First-principles data

Compound & Symmetry & Case & Theory & Result \\
\hline
rhombohedral La1 Na1 O6 Zr2 & R3, rhombohedral & uniaxial [11̄00] strain of -2.25% & DFT-PBEsol & volume per atom 13 A^3/atom \\
monoclinic Fe5 Ni7 & C2/m, monoclinic & - & PET-OMat-S (machine-learned potential) & lowest ω_opt(Γ) (< 0 if imaginary) 142.4 cm-1 \\